DFT results

Heusler VCo₂Si(111) slab / r2SCAN meta-GGA / work function 4.84 eV
PbCo₂Zr₂(201) slab (No. 127) / r2SCAN meta-GGA / work function 3.92 eV
Ga₂Pt₅Fe(221) slab (No. 65) / r2SCAN meta-GGA / work function 5.10 eV
ScGe(111) slab (No. 63) / r2SCAN meta-GGA / work function 4.15 eV
Ni₂CaGe₂(105) slab (No. 139), NSP calculation / r2SCAN+rVV10 / work function 3.72 eV
Mo3Ir (Pm-3n), (310) surface / r2SCAN meta-GGA / work function 4.40 eV
SrNi2P4 (Fddd), (100) surface, no spin / r2SCAN meta-GGA / work function 4.02 eV
NiW₂B₂(011) slab (No. 71), NSP calculation / r2SCAN meta-GGA / work function 4.69 eV
Sc₄SbTe₄(001) slab (No. 12) / r2SCAN+rVV10 / work function 4.35 eV
Re₂C(10-10) slab (No. 194) / r2SCAN meta-GGA / work function 5.06 eV
Ca2FeMoO6 (P21/c), (010) surface / r2SCAN meta-GGA / work function 4.37 eV
MnFe4 (Fmmm), (113) surface / r2SCAN meta-GGA / work function 4.31 eV
Zr₅Te₆(10-10) slab (No. 164) / DFT (PBEsol) / work function 4.23 eV
ScIr3B (Pm-3m), (110) surface / r2SCAN meta-GGA / work function 4.65 eV
SrMgPt (Pnma), (001) surface / r2SCAN meta-GGA / work function 2.48 eV
Ti₃P(120) slab (No. 86) / r2SCAN meta-GGA / work function 3.68 eV
NiNb₂As(11-2) slab (No. 11), NSP calculation / r2SCAN meta-GGA / work function 4.32 eV
Ag₂Te₂S(310) slab (No. 12) / r2SCAN+rVV10 / work function 5.04 eV
Rh (Fm-3m), (331) surface / r2SCAN meta-GGA / work function 4.67 eV; vs measured: Rh (Fm-3m): work function 4.98 eV (thermionic emission)
GaZr₂(211) slab (No. 140) / r2SCAN meta-GGA / work function 4.05 eV
Hf2CuGe4 (Cmcm), (131) surface / DFT-LDA / work function 4.57 eV
Zn₂MoHf₃(11-22) slab (No. 164) / r2SCAN meta-GGA / work function 3.69 eV
PtPa₂(113) slab (No. 69) / r2SCAN meta-GGA / work function 3.57 eV
Ba₅Te₃I₃(001) slab (No. 12) / r2SCAN meta-GGA / work function 2.45 eV
Sn₄Pd₂Pr(100) slab (No. 63) / r2SCAN+rVV10 / work function 4.59 eV
HgGe2Sb2 (R-3m), (0001) surface / r2SCAN+rVV10 / work function 4.57 eV
A15 Nb₃Si(111) slab / r2SCAN meta-GGA / work function 3.75 eV
NbW4 (C2/m), (111) surface / r2SCAN meta-GGA / work function 4.69 eV
NiAs-type VP (P63/mmc), (10-10) surface / r2SCAN meta-GGA / work function 5.01 eV
Fe₂MnB₄(114) slab (No. 71) / r2SCAN meta-GGA / work function 4.62 eV
A15 Ti3Hg (Pm-3n), (210) surface / r2SCAN meta-GGA / work function 3.96 eV
ScTi9N10 (P-1), (103) surface / r2SCAN meta-GGA / work function 2.65 eV